r2SCAN run on Pt12CuSn3 (space group P4/mmm) finished: imaginary part of the interband dielectric function at 0.5 eV = 50, imaginary part of the interband dielectric function at 0.75 eV = 29, imaginary part of the interband dielectric function at 1 eV = 32, imaginary part of the interband dielectric function at 1.25 eV = 39, imaginary part of the interband dielectric function at 1.5 eV = 47, imaginary part of the interband dielectric function at 2 eV = 33
r2SCAN run on Ag2Zn (space group P-62m) finished: imaginary part of the interband dielectric function at 0.5 eV = 62, imaginary part of the interband dielectric function at 0.75 eV = 46, imaginary part of the interband dielectric function at 1 eV = 29, imaginary part of the interband dielectric function at 1.25 eV = 17, imaginary part of the interband dielectric function at 1.5 eV = 15, imaginary part of the interband dielectric function at 2 eV = 17
r2SCAN run on Ir3Ga2Al (space group P4/mmm) finished: imaginary part of the interband dielectric function at 3 eV = 15, imaginary part of the interband dielectric function at 5 eV = 7.3
r2SCAN run on LaSc4Au5 (space group P4/mmm) finished: imaginary part of the interband dielectric function at 0.5 eV = 106, imaginary part of the interband dielectric function at 0.75 eV = 49, imaginary part of the interband dielectric function at 1 eV = 21, imaginary part of the interband dielectric function at 1.25 eV = 12, imaginary part of the interband dielectric function at 1.5 eV = 9.0, imaginary part of the interband dielectric function at 2 eV = 8.5